Simulation summary

## Sc4InN5 (scandium indium nitride) (Immm, orthorhombic), (010) biaxial strain, ε = -0.8%
PBE results
longest Sc–neighbour distance in the first coordination sphere: 2.287 Å
strain component in the direction normal to (010): 0.552 %

## Sc2InAlN4 (scandium indium aluminum nitride) (Pmmm, orthorhombic)
PBEsol results
longest Sc–neighbour distance in the first coordination sphere: 2.239 Å